Computed values

Ca2ZnCdSi2 [C2/m] by HSE -> density of states within about 0.4 eV of the Fermi energy 0.154 states/eV per atom, largest normal-mode wavenumber at the simulation cell's Brillouin-zone center 319.6 cm^-1
Y3Ag [P4/mmm] by MS-B86bl -> density of states within about 0.4 eV of the Fermi energy 1.404 states/eV per atom
tetragonal NiTi₂V₂Zn [No. 119] by GGA-PBEsol -> density of states within about 0.4 eV of the Fermi energy 1.130 states/eV per atom, largest normal-mode wavenumber at the simulation cell's Brillouin-zone center 301.0 cm^-1
ScInSnAl [P-1] by HISS -> density of states within about 0.4 eV of the Fermi energy 0.340 states/eV per atom
tetragonal NbSi₂Ta₂ [No. 127] by r2SCAN+D3(BJ) -> density of states within about 0.4 eV of the Fermi energy 0.505 states/eV per atom, mixing enthalpy with respect to P4/mbm Nb₃Si₂ and P4/mbm Ta₃Si₂ 17.31 meV per atom
Ga3N2Sb [Cm] by r²SCAN -> density of states within about 0.4 eV of the Fermi energy 0.168 states/eV per atom
TiSi4TaC6 [P3m1], +1.2% biaxial strain in the (10-10) plane by r2SCAN+SOC (remark: doubtful: the average over energy may be far from the value at the Fermi level itself, and can even change the other way) -> density of states within about 0.4 eV of the Fermi energy 0.169 states/eV per atom
monoclinic CHfZr₂ [No. 15] by optB88-vdW -> density of states within about 0.4 eV of the Fermi energy 0.862 states/eV per atom
B1 CTa by M06-SX -> density of states within about 0.4 eV of the Fermi energy 0.224 states/eV per atom
Zr3NiN [Cmcm] by r²SCAN -> density of states within about 0.4 eV of the Fermi energy 0.566 states/eV per atom, largest normal-mode wavenumber at the simulation cell's Brillouin-zone center 487.6 cm^-1
monoclinic PSe₂Zr₂ [No. 12] by HSE06+D3(BJ) -> density of states within about 0.4 eV of the Fermi energy 0.254 states/eV per atom, largest normal-mode wavenumber at the simulation cell's Brillouin-zone center 401.9 cm^-1
Zr6AgAuZn4 [I4/mmm] by GGA-PBEsol (remark: doubtful: the cells may differ in a second way, such as a distortion that only some of them made, so their differences needn't come from the stated change) -> density of states within about 0.4 eV of the Fermi energy 0.919 states/eV per atom, largest normal-mode wavenumber at the simulation cell's Brillouin-zone center 237.6 cm^-1, mixing enthalpy with respect to P4/mmm Zr₃AgZn₂ and P4/mmm Zr₃AuZn₂ -4.084 meV per atom
Lu6As2PSb3 [C2/m], on the lattice of La6As2PSb3 by HSE -> density of states within about 0.4 eV of the Fermi energy 0.059 states/eV per atom
tetragonal InScTe [No. 129] by r²SCAN -> density of states within about 0.4 eV of the Fermi energy 0.670 states/eV per atom, largest normal-mode wavenumber at the simulation cell's Brillouin-zone center 252.7 cm^-1
trigonal Ge₃PbSi₂ [No. 156], on the lattice of SnSi2Ge3 by HSE -> density of states within about 0.4 eV of the Fermi energy 0.125 states/eV per atom
cubic AlCo₂Si₃ [No. 224] by r²SCAN -> density of states within about 0.4 eV of the Fermi energy 0.481 states/eV per atom, G_Hill 72.99 GPa, Hill-averaged Young's modulus 192.6 GPa, largest normal-mode wavenumber at the simulation cell's Brillouin-zone center 393.8 cm^-1, mixing enthalpy with respect to Fm3̄m CoSi₂ and Fm3̄m CoAl₂ -25.39 meV per atom, ν_H 0.319
tetragonal NiSn₂ [No. 140] by HSE12s -> density of states within about 0.4 eV of the Fermi energy 0.327 states/eV per atom
La2EuCaMg2 [I4/mmm] by GGA-PBEsol -> density of states within about 0.4 eV of the Fermi energy 1.911 states/eV per atom, spin polarization ratio near the Fermi energy 41.85 %, G_Hill 15.56 GPa, Hill-averaged Young's modulus 38.97 GPa, elastic stiffness constant C11 56.38 GPa, elastic stiffness constant C12 2.44 GPa
monoclinic MoTa₁₀W [No. 12], +1.5% biaxial strain in the (001) plane, other dimensions held by TM -> density of states within about 0.4 eV of the Fermi energy 1.169 states/eV per atom
monoclinic Au₂Zn [No. 12] by GGA-PBEsol -> density of states within about 0.4 eV of the Fermi energy 0.271 states/eV per atom, largest normal-mode wavenumber at the simulation cell's Brillouin-zone center 179.9 cm^-1
tetragonal CPbSn₂ [No. 122] by MS2 -> density of states within about 0.4 eV of the Fermi energy 0.214 states/eV per atom
monoclinic S₈Sn₂TaZr [No. 12] by HSE12s+SOC -> density of states within about 0.4 eV of the Fermi energy 0.222 states/eV per atom
orthorhombic Ge₄IrMn₂RuY₂ [No. 21] by GGA-PBEsol -> density of states within about 0.4 eV of the Fermi energy 0.574 states/eV per atom, spin polarization ratio near the Fermi energy -20.76 %, G_Hill 67.05 GPa, Hill-averaged Young's modulus 173.7 GPa, largest normal-mode wavenumber at the simulation cell's Brillouin-zone center 303.8 cm^-1, highest spin moment of any atom 2.746 μ_B
monoclinic AsGa₄In₂N₄Sb [No. 5] by DFT-LDA -> density of states within about 0.4 eV of the Fermi energy 0.225 states/eV per atom
hexagonal AlC₂MoTi₂ [No. 186] by MS1 -> density of states within about 0.4 eV of the Fermi energy 0.339 states/eV per atom
rhombohedral In₇N₃Sb₄ [No. 146], at 4 GPa by DFT-LDA -> density of states within about 0.4 eV of the Fermi energy 0.192 states/eV per atom
orthorhombic NbNi₂ [No. 69] by GGA-PBEsol (remark: doubtful: it relaxed to a cell whose proportions differ from the given one's by over 8%) -> density of states within about 0.4 eV of the Fermi energy 0.614 states/eV per atom
monoclinic N₂YZr [No. 12] by AM05 -> density of states within about 0.4 eV of the Fermi energy 0.248 states/eV per atom
trigonal S₄Se₆Ti₂W₃ [No. 156] by TASK -> density of states within about 0.4 eV of the Fermi energy 0.369 states/eV per atom
YScPt4Zn6 [Immm] by GGA-PBEsol -> density of states within about 0.4 eV of the Fermi energy 0.481 states/eV per atom, G_Hill 59.22 GPa, Hill-averaged Young's modulus 156.3 GPa, largest normal-mode wavenumber at the simulation cell's Brillouin-zone center 279.1 cm^-1, mixing enthalpy with respect to P6/mmm ScPt₂Zn₃ and P6/mmm YPt₂Zn₃ 2.721 meV per atom, ν_H 0.320
tetragonal Sc₃Zr [No. 139] by vdW-DF-C09 -> density of states within about 0.4 eV of the Fermi energy 1.550 states/eV per atom
orthorhombic Cu₂NiP₄PtSr₄ [No. 44] by GAM (remark: doubtful) -> density of states within about 0.4 eV of the Fermi energy 0.335 states/eV per atom